Simulation summary

Q³ α-cristobalite SiO2(101) surface (4.9 SiOH nm⁻²), band of the symmetric C-H stretch of CH3 bonded to C (2 modes per cell) at the reacting site after the step O-H* + Hf(MeCp)2Me(OMe) → O-Hf(MeCp)2(OMe)* + CH4, 1.6 nm² supercell by PBEsol (remark: the product may have lower forms) -> mean length of the stretching bonds 1.104 Å
Si(110) with adsorbed H covering the rest of the surface, band of the Si-H stretch of SiH2 bonded to Cl and Si (2 modes per cell) at the reacting site before the step SiH2Cl* → SiH* + HCl(g) (at two bonded surface atoms (Si-SiH2Cl and Si-H)), 1.3 nm² supercell by rev-vdW-DF2 -> mean length of the stretching bonds 1.493 Å